First-principles data

polar orthorhombic (Pca21) Hf0.5Zr0.5O2 with Ca on 3.12% of the cation sites and compensating vacancies on 1.56% of the O sites, (111) film at -1% biaxial strain, one quasi-random Zr16Hf15CaO63 cell, uniform polarization reversal with the polar and spacer layers swapping roles by HSE06 on r2SCAN+rVV10 geometries -> theoretical bandgap energy (at the transition state) 5.4 eV
4H-SiC, B in an interstitial position (Bᵢ), 4H polytype, charge 0, spin 1/2, about Cs symmetry, nucleus: C with 1 B at 1.39 Å and 2 Si at 1.77 Å, with the most spin by PBEsol on HSE06 geometries (remark: this charge is never the stable one) -> A_iso(¹³C) 43.8 MHz, axial component b of the carbon-13 hyperfine tensor (A∥ = a + 2b) 35.4 MHz, spin density integrated over the atom's Voronoi cell 0.368 electrons
aqueous half-reaction [MoO3F2(H2O)]²⁻ + e⁻ ⇌ [MoO2F2(OH)2]³⁻ by ωB97M-V/SMD//B3LYP-D4 with no outer waters and a literature proton hydration energy (remark: this method missed its lab check; the method's mean absolute error on like measurements is 0.49 V) -> standard electrode potential relative to the standard hydrogen electrode (SHE) -1.26 V
OH-terminated α-quartz SiO₂(0001) (9.7 geminal silanols/nm²), etch step (*O)2Si(OH)2 + HF(g) → (*O)SiF(OH)2 + *OH (HF breaking the Si-O back bond), simulation cell with a 1.44 nm² cross-section parallel to the surface by HSE06-D3(BJ)//r2SCAN+rVV10 (remark: r2SCAN+rVV10 missed its lab check on barriers) -> Ea from the adsorbed state 1.71 eV, TS energy relative to separated reactants 1.16 eV, activation energy of the reverse reaction 1.04 eV
gaseous AlH3(AsH3), name: (arsine)trihydridoaluminium by ωB97X-D3(BJ) -> zero-point vibrational energy 1.222 eV, lowest harmonic vibrational frequency 114 cm-1, highest harmonic frequency ω_max 2344 cm-1
MnP-type NiSi(010) / F (12.3 atoms/nm²) / MnP-type NiSi(010) stack, stacking from bottom to top, close-packed rows parallel by r2SCAN (remark: an idealized interface) -> mean Bader charge of the interlayer's F atoms -0.89 e, shortest F–Si interatomic distance 1.63 angstrom, shortest F–Ni interatomic distance 2.35 angstrom
gas-phase dissociative electron attachment e⁻ + GaMe2(OiPr) → GaMe2⁻ + OiPr by CCSD(T)//ωB97X-D3(BJ) (remark: not checked against measurements) -> Eth (thermochemical, 0 K) 3.27 eV
InGaZnO₄ in the amorphous phase, Zn atom (bonded to 4 O; 3.27 Å from the defect) at an O vacancy (charge +2; the missing O was bonded to 1 In and 3 Zn; nearest metals Zn at 2.2 Å, In at 2.2 Å, Zn at 2.4 Å, Zn at 2.5 Å and Zn at 3.3 Å) by r2SCAN (remark: such values missed their lab check; a learned potential made the glass) -> electric quadrupole interaction constant C_Q(⁶⁷Zn) 10.0 MHz, ηQ 0.88
interfacial Mn in the Mo(110)/Si₃N₄(0001) coincidence interface (beta polymorph of Si₃N₄), areal solute density 1/1.05 nm⁻², commensurate 15:2 surface cells, θ = 19.5°, ε(Si₃N₄) = 3.6%, 1.5% by RPBE (remark: the same calculation in r2SCAN missed its lab check; an idealized interface, with no sites tried inside the Si3N4; the fracture surfaces are metastable; includes a transfer of charge that parted faces wouldn't have) -> change in ideal work of separation per segregant atom, Rice-Wang thermodynamic model, segregant on the Si₃N₄ fracture surface (negative if embrittling) -0.34 eV
Si₃₂P₄O₇₄ supercell representing PSG with Si/P = 8, one NH3 molecule, at one cell's limiting aperture, a ring window of 7 Si, 2 P and 9 O atoms, centered 2.32 Å from the closest atom of the undeformed glass, nearest contact H–O 2.05 Å by rev-vdW-DF2 on r2SCAN+rVV10 geometries (remark: not checked against measurements; the glass is a bond-switching model) -> gas permeation barrier, taken as the maximum insertion energy along the easiest path through the glass with respect to the free gas 0.14 eV, percolation barrier for diffusion through the glass, measured from the deepest site 0.96 eV
gaseous HfH(vinyl)3, name: hydridotrivinylhafnium by binary-encounter-Bethe (BEB) theory on Hartree-Fock orbitals with an ωB97M-V threshold (remark: not checked against measurements; Hartree-Fock's electronic state may differ from DFT's) -> total electron-impact ionization cross section at 10 eV 0.0531 Å², total electron-impact ionization cross section at 12 eV 1.19 Å², total electron-impact ionization cross section at 15 eV 3.75 Å², total electron-impact ionization cross section at 20 eV 7.93 Å², total electron-impact ionization cross section at 30 eV 13.9 Å², total electron-impact ionization cross section at 50 eV 18.4 Å²
AlN(0001), with three F for every four top Al atoms, reaction Al* + F* + Hacac(g) → Al(acac)* + HF(g) at a top Al atom (originally bonded to 3 N and 3 F), simulation cell with a 1.33 nm² cross-section parallel to the surface by RPBE//r2SCAN+rVV10 (remark: not checked against measurements; the polar slab has an unscreened field) -> ΔE_uptake of the ligand -1.07 eV
a-Hf₀.₅Zr₀.₅O₂/a-SiO₂ interface with a nearby oxygen vacancy, d = 2.7 Å from interface 1 into a-Hf₀.₅Zr₀.₅O₂, first shell 2 Hf / 1 Zr by HSE06 (remark: one site in one model; shallow levels aren't counted; includes a wider rearrangement of the stack; a lower structure may be missing) -> stable charge state at the a-Hf₀.₅Zr₀.₅O₂ VBM 2 e, equilibrium charge state at EF = EC in a-Hf₀.₅Zr₀.₅O₂ 0.00 e
diamond cubic Si (space group Fd-3m), C on Si's site next to interstitial H, charge -1, C3v symmetry, local vibrational mode: the 3rd highest of 4, 2-fold degenerate by RPBE at r2SCAN's lattice -> vibrational wavenumber in the harmonic approximation using a cell with 64 sites and a single k point 663 cm-1
gaseous SiCl2(SMe), name: dichloro(methanethiolato)silicon by ωB97X-D3(BJ) -> maximum Hirshfeld spin population on a single Cl atom 0.11, Hirshfeld spin population on the methanethiolato ligand 0.17
vacant O site near the interface of SiO₂ on 4H-SiC (0001) and (000-1), 0.9 Å into a-SiO₂ from interface 1, SiO₂/4H-SiC(0001) (Si face), 2 Si neighbors by HISS (remark: one site in one model; a metastable level in HSE06; the same calculation in HSE06 missed its lab check) -> ε(+2/+1) − E_VBM, 4H-SiC 1.29 eV, ε(+1/0) − E_VBM, 4H-SiC 0.06 eV